First-principles data

formula & system & theory & remark & ΔΦ$_{Bn}$ (doped − undoped) [eV] \\
\hline
P in place of Si at the interface of Er3Si5(11-21) on Si(001) & 0.42×10¹⁴ per cm² & DFT (r2SCAN) & an idealized interface; this method failed its lab check & -0.01 \\
C in place of Si at the interface of C49-TiSi2(010) on Si(001) & 1.69×10¹⁴ per cm² & DFT (r2SCAN) & another sort of site lies lower; a lone dopant may differ; an idealized interface; this method failed its lab check & 0.01 \\
H in an interstitial site at the interface of a TiN(001) film with an In$_{0.5}$Ga$_{0.5}$As(001) substrate & 1.44×10¹⁴ per cm² & hybrid DFT (HSE06) & the Fermi level reaches a band edge; a coarse k-mesh; an idealized interface; the same calculation in r2SCAN failed its lab check on Si and Ge & 0.35 \\
Zn in place of Ga at the interface of Pt(001) on GaAs(001) & 1.56×10¹⁴ per cm² & DFT (r2SCAN) & an idealized interface; this method failed its lab check on Si and Ge & 0.29 \\
H_i at the Pt(110)/β-Ga$_2$O$_3$(100) interface & 1.89×10¹⁴ per cm² & DFT (r2SCAN) & a lone dopant may differ; an idealized interface; this method failed its lab check on Si and Ge & -0.30 \\
As-doped NiSi(212)/Si(001) interface (As on Si site) & 1.69×10¹⁴ per cm² & DFT (r2SCAN) & a nearly equal site gives another shift; an idealized interface; this method failed its lab check & -0.31 \\
Al substituting for Si at the C54-TiSi$_2$(311)/Si(111) interface & 0.43×10¹⁴ per cm² & DFT (r2SCAN) & an idealized interface; this method failed its lab check & 0.04 \\
NiGe(212) film on Ge(001) substrate, Pt on the Ni site at the interface & 1.55×10¹⁴ per cm² & hybrid DFT (HSE06) & a coarse k-mesh; an idealized interface; the same calculation in r2SCAN failed its lab check & -0.01 \\
B substituting for Si at the C54-TiSi$_2$(111)/Si(001) interface & 1.12×10¹⁴ per cm² & hybrid DFT (HSE06) & another sort of site lies lower; a lone dopant may differ; an idealized interface; the same calculation in r2SCAN failed its lab check & 0.09 \\
Ge-doped NiSi(212)/Si(001) interface (Ge on Si site) & 0.56×10¹⁴ per cm² & DFT (r2SCAN) & an idealized interface; this method failed its lab check & 0.00 \\
Si in place of Ga at the interface of Pd(001) on GaN(0001) & 1.42×10¹⁴ per cm² & DFT (r2SCAN) & carriers limit the shift; a lone dopant may differ; an idealized interface; this method failed its lab check on Si and Ge & -0.60 \\
Te in place of Ge or Si at the interface of CoSi2(001) on Si0.5Ge0.5(001) & 1.62×10¹⁴ per cm² & DFT (r2SCAN) & a lone dopant may differ; an idealized interface; this method failed its lab check & -0.09 \\